1. rhombohedral ordered Cs2S0.5Se0.5 in #166, nitrogen-for-sulfur substitution, site fraction 1/4: r²SCAN lattice parameter along the a axis 5.900 angstrom, unit cell dimension c 27.76 angstrom, average bond length at the dopant site (8 nearest neighbors) 3.415 angstrom, relative variation of the volume per atom -2.476 %
2. RbTiSe2, (001) film, about 8 Å thick (on the ordered crystal's own axes): SCAN+rVV10 magnetic moment 0.25 μB per atom